Simulation summary

trigonal AgCu4Ni [P-3m1] | r²SCAN | near-Fermi-level density of states (DOS, window half-width ≈ 0.2 eV) 0.416 states/eV per atom | spin polarisation of the electronic states near the Fermi level -21.87 % | largest atomic spin magnetic moment 0.403 μ_B
(001) orthorhombic NiO3Y surface [Pnma], 10.3 Å film | GGA-PBEsol | near-Fermi-level density of states (DOS, window half-width ≈ 0.2 eV) 0.396 states/eV per atom | spin polarisation of the electronic states near the Fermi level -11.79 % | largest atomic spin magnetic moment 0.582 μ_B
(010) monoclinic GeHf2NiSi surface [C2/m], 5.8 Å film | r2SCAN+rVV10 | near-Fermi-level density of states (DOS, window half-width ≈ 0.2 eV) 0.811 states/eV per atom
(11-20) hexagonal CaIn2LaRh4 surface [P-6m2], 11.3 Å film | optB88-vdW | near-Fermi-level density of states (DOS, window half-width ≈ 0.2 eV) 0.744 states/eV per atom
(10-11) trigonal Ag5Cu4 surface [P-3m1], 9.5 Å film | r2SCAN+SOC | near-Fermi-level density of states (DOS, window half-width ≈ 0.2 eV) 0.276 states/eV per atom
rhombohedral ordered HfAs0.5P0.5 [R3m] | mBEEF | near-Fermi-level density of states (DOS, window half-width ≈ 0.2 eV) 0.134 states/eV per atom
(11-20) hexagonal AlHfNiPd surface [P-6m2], 6.2 Å film | HSE | near-Fermi-level density of states (DOS, window half-width ≈ 0.2 eV) 0.577 states/eV per atom
(111) alpha′-Ag3In surface [Pm-3m], 9.6 Å film | rSCAN (remark: doubtful: the k-mesh, or the interpolation on it, may be too coarse) | near-Fermi-level density of states (DOS, window half-width ≈ 0.2 eV) 0.403 states/eV per atom
rhombohedral AlMg2Pd4Y [R-3m] | r2SCAN+D3(BJ) | near-Fermi-level density of states (DOS, window half-width ≈ 0.2 eV) 0.385 states/eV per atom
(11-20) trigonal Ag3Co4Ir surface [P3m1], 5.3 Å film | r²SCAN | near-Fermi-level density of states (DOS, window half-width ≈ 0.2 eV) 0.658 states/eV per atom | spin polarisation of the electronic states near the Fermi level -47.61 % | largest atomic spin magnetic moment 2.160 μ_B
NaCl-type SbU | GGA-PBEsol | near-Fermi-level density of states (DOS, window half-width ≈ 0.2 eV) 3.695 states/eV per atom | average Fermi velocity 0.898 10⁵ m/s | spin polarisation of the electronic states near the Fermi level 86.15 % | largest atomic spin magnetic moment 2.244 μ_B; vs expt.: ordered moment 2.82 μB (rock-salt, for U, neutron scattering)
AgInBi [F-43m], (110) surface, 9.6 Å film | r²SCAN (remark: doubtful) | near-Fermi-level density of states (DOS, window half-width ≈ 0.2 eV) 0.539 states/eV per atom
Hf2IrPd, thin (001)-oriented layer, about 9 Å thick (on the ordered crystal's own axes), with Ni for the outermost Ir | HISS | near-Fermi-level density of states (DOS, window half-width ≈ 0.2 eV) 0.605 states/eV per atom
(10-10) hexagonal GaO3V surface [P63/mmc], 8.2 Å film | GGA-PBEsol | near-Fermi-level density of states (DOS, window half-width ≈ 0.2 eV) 0.426 states/eV per atom | spin polarisation of the electronic states near the Fermi level 98.69 % | largest atomic spin magnetic moment 1.607 μ_B
(110) cubic AuCuInY surface [F-43m], 4.8 Å film | HSE | near-Fermi-level density of states (DOS, window half-width ≈ 0.2 eV) 0.365 states/eV per atom
(10-10) trigonal Ba6CuNi surface [P-31c], 13.2 Å film | HSE | near-Fermi-level density of states (DOS, window half-width ≈ 0.2 eV) 0.750 states/eV per atom